* W2Si (P-3m1): hybrid DFT (HSE06) volume 14.7 Å³/atom
* HfTe₂ (hafnium(IV) telluride) (P6₃mc), at 4.5 GPa: r²SCAN+D3(BJ) change in volume -11.54 %
* Be1 Te4 Zn3 (P4̄m2), -2.4% biaxial strain in the (100) plane: OFR2 volume 25.6 Å³/atom
* Hg5 S1 Se1 Te3 (R3m), +1% uniaxial strain along [0001]: Stillinger-Weber (force field) (remark: without LO-TO splitting) highest zone-center phonon 319 cm-1
* Al2 Ga3 P2 Sb3 (R3m), +4.5% shear strain between [11-20] and [1-100]: mBEEF computed band gap 0.28 eV
* VMo2SiC4 (P3m1): LDA+SOC density of states within about 0.2 eV of the Fermi level 0.428 states/eV per atom
* Sc6Co3NiZn2 (I4mm): DFT (LDA) magnetic moment 0.00 μB/atom
* Ag3 Cs2 Na1 Rb2 S4 (Fmm2): DFT-PBEsol computed smallest direct gap 1.089 eV
* Au1 Ni1 Ti2 (P4mm): RPA@r²SCAN formation energy -0.36 eV/atom
* Pb2SrS3 (P-3m1): MACE-MPA-0 (machine-learned potential) shear modulus (Hill average) 27.01 GPa, Young's modulus (Hill average) 68.40 GPa, elastic constant C11 84.09 GPa, elastic constant C12 27.75 GPa, elastic constant C13 35.86 GPa, elastic constant C33 71.94 GPa
* Cd1 Hg3 S6 Zn2 (P3m1): Stillinger-Weber (force field) bulk modulus 80 GPa
* Ge1 Ni1 Zn1 (P4/nmm): r²SCAN+rVV10 (remark: doubtful: it includes the strain energy of another functional's geometry) formation energy -0.18 eV/atom
* Al3 Ga1 Ge1 O8 (Cm): SevenNet-l3i5 (machine-learned potential) transverse speed of sound in a polycrystal 4.462 km/s, elastic Debye temperature 674.6 K
* BeBiO3 (R3): DFT-PBEsol electron effective mass 1.77 m_e
* Pd1 Si2 (Pnnm): WC density of states within about 0.2 eV of the Fermi level 0.314 states/eV per atom
* Lu2 S1 Se3 Tl2 (P3m1): DFT-PBEsol bulk modulus 48 GPa